{"compound": "PdPtRhNb", "space_group": "No. 99", "system": "in the CrRhPtPd lattice", "method": "LDA", "average DOS within approximately ±0.4 eV of the Fermi level [states/eV per atom]": 0.843}
{"compound": "Pt3Pd5V4", "space_group": "No. 5", "system": "(001) in-plane biaxial strain of +1.5%", "method": "r²SCAN", "average DOS within approximately ±0.4 eV of the Fermi level [states/eV per atom]": 0.776, "strain-induced change in total energy [meV per atom]": 5.076, "mean in-plane stress σ∥ (positive = tensile) [GPa]": 3.702}
{"compound": "Co6FeMn", "space_group": "No. 47", "method": "BEEF-vdW", "average DOS within approximately ±0.4 eV of the Fermi level [states/eV per atom]": 1.379, "spin polarization around the Fermi energy [%]": -20.04, "largest on-site spin moment [μ_B]": 2.177}
{"compound": "ordered Hf0.5Ti0.5Cr2", "space_group": "No. 51", "method": "vdW-DF-cx", "average DOS within approximately ±0.4 eV of the Fermi level [states/eV per atom]": 0.733}